formula & space group & method & elastic constant C33 [GPa] & elastic constant C44 [GPa] & Poisson's ratio (Hill average) & longitudinal speed of sound in a polycrystal [km/s] & transverse speed of sound in a polycrystal [km/s] & elastic Debye temperature [K] \\
\hline
Hf$_4$MoIr$_3$ & I4/mmm & r2SCAN & 381.5 & 83.06 & 0.309 & 4.513 & 2.374 & 304.9 \\